DFT results

A 2D sheet of trigonal GaAlSeS (space group P3m1, no. 156) (1L) was studied in rVV10, where its cleaving energy equals 0.3 J/m².
A 2D sheet of rhombohedral HfS2 (space group R-3m, no. 166) (3-layer stack) was studied in MACE-MPA-0+D3(BJ) (machine-learned potential), where its cleaving energy equals 0.4 J/m².